Calculated properties

crystal; symmetry; method; result
ThLi₅O₅; C2/m; DFT (r2SCAN); "electrons per atom (filled shells, Th 6d) 1.6; band centre from the Fermi level (filled shells, Th 6d) -2.89 eV; electrons per atom (filled shells, Th 5f) 0.8; band centre from the Fermi level (filled shells, Th 5f) -1.66 eV; electrons per atom (filled shells, O 2p) 5.0; band centre from the Fermi level (filled shells, O 2p) -1.85 eV"
Co₄Fe₅Ge; C2/m; DFT (r2SCAN); "electrons per atom (filled shells, Fe 3d) 6.7; band centre from the Fermi level (filled shells, Fe 3d) -3.11 eV; electrons per atom (filled shells, Co 3d) 7.8; band centre from the Fermi level (filled shells, Co 3d) -2.67 eV; electrons per atom (filled shells, Ge 4s) 1.5; band centre from the Fermi level (filled shells, Ge 4s) -10.08 eV"
Al₄CuPd₂Y; R3̄m; DFT (r2SCAN); "electrons per atom (filled shells, Al 3p) 2.3; band centre from the Fermi level (filled shells, Al 3p) -3.56 eV"
Ta2WMo2Si3; Ibam; DFT (r2SCAN); "electrons per atom (filled shells, Ta 5d) 4.2; band centre from the Fermi level (filled shells, Ta 5d) -2.97 eV; electrons per atom (filled shells, W 5d) 5.1; band centre from the Fermi level (filled shells, W 5d) -3.28 eV; electrons per atom (filled shells, Mo 4d) 5.4; band centre from the Fermi level (filled shells, Mo 4d) -2.85 eV"
AuGe₁₃Si₁₇P; Pm; DFT (r2SCAN); "electrons per atom (filled shells, Si 3p) 2.7; band centre from the Fermi level (filled shells, Si 3p) -4.07 eV; electrons per atom (filled shells, P 3p) 3.7; band centre from the Fermi level (filled shells, P 3p) -4.24 eV"
V3W3Sn2; R32; DFT (r2SCAN); "electrons per atom (filled shells, V 3d) 4.0; band centre from the Fermi level (filled shells, V 3d) -1.88 eV; electrons per atom (filled shells, W 5d) 5.1; band centre from the Fermi level (filled shells, W 5d) -2.62 eV; electrons per atom (filled shells, Sn 5s) 1.2; band centre from the Fermi level (filled shells, Sn 5s) -9.10 eV"
FeAgCsF₆; Pnma; r2SCAN+U; "electrons per atom (filled shells, Cs 5p) 6.0; band centre from the valence band top (filled shells, Cs 5p) -5.40 eV; electrons per atom (filled shells, Ag 4d) 9.3; band centre from the valence band top (filled shells, Ag 4d) -2.22 eV; electrons per atom (filled shells, Fe 3d) 5.5; band centre from the valence band top (filled shells, Fe 3d) -5.62 eV"
Co₃FeTi₂; P3̄m1; DFT (r2SCAN); "electrons per atom (filled shells, Ti 3d) 3.0; band centre from the Fermi level (filled shells, Ti 3d) -2.40 eV; electrons per atom (filled shells, Fe 3d) 6.5; band centre from the Fermi level (filled shells, Fe 3d) -3.70 eV; electrons per atom (filled shells, Co 3d) 7.8; band centre from the Fermi level (filled shells, Co 3d) -2.69 eV"
C8H11N5; P-1; r2SCAN+rVV10; "electrons per atom (filled shells, C 2p) 2.8; band centre from the valence band top (filled shells, C 2p) -5.68 eV; electrons per atom (filled shells, H 1s) 0.6; band centre from the valence band top (filled shells, H 1s) -6.57 eV; electrons per atom (filled shells, N 2p) 3.1; band centre from the valence band top (filled shells, N 2p) -4.82 eV"
C14 Al₂Ca; P6₃/mmc; DFT (r2SCAN); "electrons per atom (filled shells, Al 3p) 2.5; band centre from the Fermi level (filled shells, Al 3p) -2.86 eV"
SnY₄Ge₂; I4̄2d; DFT (r2SCAN); "electrons per atom (filled shells, Ge 4s) 1.4; band centre from the Fermi level (filled shells, Ge 4s) -8.40 eV; electrons per atom (filled shells, Ge 4p) 3.3; band centre from the Fermi level (filled shells, Ge 4p) -2.14 eV"
ZnNi₂CoN; P4/mmm; DFT (r2SCAN); "electrons per atom (filled shells, Co 3d) 7.8; band centre from the Fermi level (filled shells, Co 3d) -2.42 eV; electrons per atom (filled shells, Ni 3d) 8.8; band centre from the Fermi level (filled shells, Ni 3d) -2.07 eV; electrons per atom (filled shells, Zn 3d) 10; band centre from the Fermi level (filled shells, Zn 3d) -7.45 eV"